First-principles data

Task: estimate the ωB97M-V//ωB97X-D3(BJ) result for the gas-phase dissociation CuH(dmap)⁻ → CuH⁻ + dmap (dmap: 1-dimethylamino-2-propoxo) (remark: not checked against measurements).
Answer: reaction energy for dissociation at 0 K 4.07 eV

Task: estimate the ωB97M-V//ωB97X-D3(BJ) result for the gas-phase dissociation HfCl(OMe)⁻ → Hf(OMe) + Cl⁻ (remark: not checked against measurements).
Answer: reaction energy for dissociation at 0 K 2.32 eV

Q: What does ωB97M-V//ωB97X-D3(BJ) give for the gas-phase dissociation AlH2Me⁻ → AlHMe + H⁻ (remark: not checked against measurements)?
A: The reaction energy for dissociation at 0 K is 2.96 eV.

Q: What does ωB97M-V//ωB97X-D3(BJ) give for gas-phase elimination of atomic chlorine from TiCl(NH2)3⁺ yielding Ti(NH2)3⁺ (remark: not checked against measurements)?
A: The reaction energy for dissociation at 0 K is 2.18 eV.

Task: estimate the ωB97M-V//ωB97X-D3(BJ) result for the fragmentation pathway [CCl2BrI]⁺ → CCl2I + [Br]⁺ (gas phase) (remark: not checked against measurements; the ion is at best metastable).
Answer: reaction energy for dissociation at 0 K 4.30 eV

Q: What does ωB97M-V//ωB97X-D3(BJ) give for the gas-phase reaction TaHCl2⁻ → TaHCl + Cl⁻ (remark: not checked against measurements; a ground state's spin is unsure)?
A: The reaction energy for dissociation at 0 K is 2.81 eV.

Task: estimate the ωB97M-V//ωB97X-D3(BJ) result for the gas-phase dissociation SnF4(NH3)⁺ (in loosely held pieces) → SnF3(NH3) + F⁺ (remark: not checked against measurements).
Answer: reaction energy for dissociation at 0 K 11.44 eV

Q: What does ωB97M-V//ωB97X-D3(BJ) give for the gas-phase dissociation AlMe(NH3)⁺ → AlMe⁺ + NH3 (remark: not checked against measurements)?
A: The reaction energy for dissociation at 0 K is 1.81 eV.

Task: estimate the ωB97M-V//ωB97X-D3(BJ) result for the gas-phase dissociation SiMe2(NHMe)⁺ → SiMe(NHMe)⁺ + CH3 (remark: not checked against measurements).
Answer: reaction energy for dissociation at 0 K 4.29 eV

Task: estimate the ωB97M-V//ωB97X-D3(BJ) result for the gas-phase dissociation tBuCOOH⁺ → tBu + HOCO⁺ (parent molecule: pivalic acid) (remark: not checked against measurements).
Answer: reaction energy for dissociation at 0 K 1.98 eV

Q: What does ωB97M-V//ωB97X-D3(BJ) give for gas-phase elimination of atomic hydrogen from AlH2(PH3)⁺ yielding AlH(PH3)⁺ (remark: not checked against measurements)?
A: The reaction energy for dissociation at 0 K is 3.47 eV.

Q: What does ωB97M-V//ωB97X-D3(BJ) give for the gas-phase dissociation TiFCl⁺ → TiF + Cl⁺ (remark: not checked against measurements)?
A: The reaction energy for dissociation at 0 K is 9.98 eV.

Q: What does ωB97M-V//ωB97X-D3(BJ) give for the gas-phase dissociation nPrSH⁺ → C2H5 + CH2SH⁺ (parent molecule: 1-propanethiol) (remark: not checked against measurements)?
A: The reaction energy for dissociation at 0 K is 1.91 eV.

Task: estimate the ωB97M-V//ωB97X-D3(BJ) result for the gas-phase dissociation GaEtCl2⁺ → GaCl2 + C2H5⁺ (remark: not checked against measurements).
Answer: reaction energy for dissociation at 0 K 1.33 eV

Q: What does ωB97M-V//ωB97X-D3(BJ) give for the gas-phase dissociation SnMe3(dmae)⁻ → SnMe2(dmae) + CH3⁻ (dmae: 2-dimethylaminoethoxo) (remark: not checked against measurements; the ion is at best metastable; a dipole-bound anion wouldn't show in this basis)?
A: The reaction energy for dissociation at 0 K is 2.32 eV.

Q: What does ωB97M-V//ωB97X-D3(BJ) give for the gas-phase dissociation Hf(SH)4⁻ → Hf(SH)3⁻ (rearranged) + SH (remark: not checked against measurements)?
A: The reaction energy for dissociation at 0 K is 1.83 eV.

Task: estimate the ωB97M-V//ωB97X-D3(BJ) result for gas-phase elimination of atomic chlorine from SiCl2(SH)⁺ yielding SiCl(SH)⁺ (remark: not checked against measurements).
Answer: reaction energy for dissociation at 0 K 4.52 eV

Task: estimate the ωB97M-V//ωB97X-D3(BJ) result for the gas-phase dissociation SiH3(hmds)⁺ → SiH2(hmds) + H⁺ (hmds: bis(trimethylsilyl)amido) (remark: not checked against measurements).
Answer: reaction energy for dissociation at 0 K 9.02 eV

Q: What does ωB97M-V//ωB97X-D3(BJ) give for the fragmentation pathway [SiHCl2]⁺ → SiCl2 + [H]⁺ (gas phase) (remark: not checked against measurements)?
A: The reaction energy for dissociation at 0 K is 7.61 eV.

Q: What does ωB97M-V//ωB97X-D3(BJ) give for the gas-phase dissociation HfCp(OH)⁻ → HfCp + OH⁻ (remark: not checked against measurements)?
A: The reaction energy for dissociation at 0 K is 4.24 eV.

Task: estimate the ωB97M-V//ωB97X-D3(BJ) result for the gas-phase dissociation c-C5HF7⁺ → C5F7⁺ (SMILES FC1=[C]C(F)(F)C(F)(F)C1(F)F) (rearranged) + H (parent molecule: 1,3,3,4,4,5,5-heptafluorocyclopentene) (remark: not checked against measurements).
Answer: reaction energy for dissociation at 0 K 1.85 eV

Task: estimate the ωB97M-V//ωB97X-D3(BJ) result for the gas-phase dissociation Ru(C4H6)⁺ → Ru⁺ + 1,3-C4H6 (ligand: butadiene) (remark: not checked against measurements; unsure, as CCSD(T) disagrees; an atom's spin-orbit lowering may be too small).
Answer: reaction energy for dissociation at 0 K 2.88 eV

Task: estimate the ωB97M-V//ωB97X-D3(BJ) result for the gas-phase dissociation TaCl5(NHMe2)⁺ (in loosely held pieces) → TaCl4(NHMe2)⁺ + Cl (remark: not checked against measurements).
Answer: reaction energy for dissociation at 0 K 1.26 eV

Q: What does ωB97M-V//ωB97X-D3(BJ) give for the gas-phase dissociation GeH2(iPr)⁻ → GeH(iPr) + H⁻ (remark: not checked against measurements)?
A: The reaction energy for dissociation at 0 K is 3.10 eV.

Q: What does ωB97M-V//ωB97X-D3(BJ) give for the gas-phase dissociation SiMe2(OtBu)⁺ → SiMe(OtBu) + CH3⁺ (remark: not checked against measurements)?
A: The reaction energy for dissociation at 0 K is 6.24 eV.

Q: What does ωB97M-V//ωB97X-D3(BJ) give for the gas-phase dissociation iPr-amd⁻ → (CH3)2CHNC(CH3)NC(CH3)2 + H⁻ (parent molecule: the neutral radical of the N,N'-diisopropylacetamidinato ligand) (remark: not checked against measurements)?
A: The reaction energy for dissociation at 0 K is 2.45 eV.

Q: What does ωB97M-V//ωB97X-D3(BJ) give for the gas-phase dissociation Rh(hfac)(C2H4)⁻ → Rh(C2H4) + hfac⁻ (hfac: hexafluoroacetylacetonato) (remark: not checked against measurements)?
A: The reaction energy for dissociation at 0 K is 1.52 eV.

Q: What does ωB97M-V//ωB97X-D3(BJ) give for the gas-phase dissociation CFCl3⁻ (much stretched) → CFCl2 + Cl⁻ (remark: not checked against measurements)?
A: The reaction energy for dissociation at 0 K is 0.48 eV.

Task: estimate the ωB97M-V//ωB97X-D3(BJ) result for the breakup of free CH3Cl⁻ (a cluster of weakly interacting fragments) into the CH2Cl⁻ anion and neutral H (remark: not checked against measurements).
Answer: reaction energy for dissociation at 0 K 3.69 eV

Task: estimate the ωB97M-V//ωB97X-D3(BJ) result for V(CF3)Cl3⁻(g) → VCl3(g) + CF3⁻(g) (remark: not checked against measurements).
Answer: reaction energy for dissociation at 0 K 3.97 eV

Task: estimate the ωB97M-V//ωB97X-D3(BJ) result for the gas-phase reaction IrO2F⁻ → IrO2 + F⁻ (remark: not checked against measurements).
Answer: reaction energy for dissociation at 0 K 3.38 eV

Task: estimate the ωB97M-V//ωB97X-D3(BJ) result for the gas-phase dissociation PtCl⁺ → Pt⁺ + Cl (remark: not checked against measurements; includes a large, rough spin-orbit shift).
Answer: reaction energy for dissociation at 0 K 2.50 eV